Calculated properties

## bare Ru(0001) vs. a-HfO2 (6.7 OH/nm²), initial uptake of HfI4 after the inhibitor acetylacetone (enol) (100 Pa; a layer with a one-molecule gap in each cell wherever it stays), P_prec = 10 Pa
transition-state theory on rev-vdW-DF2//r2SCAN+rVV10 (no better than guessing on published processes) results
remark: this method missed its lab check on sticking probabilities; first steps on ideal surfaces, not a film's selectivity; one patch of a glass that a learned potential made; this approach missed its lab check on selectivity; uptake on HfO2 is rough; uptake on Ru(0001) may be too high
log10 of the uptake rate ratio of Ru(0001) to HfO2 at 150 °C: 7.2
log10 of the uptake rate ratio of Ru(0001) to HfO2 at 250 °C: 6.9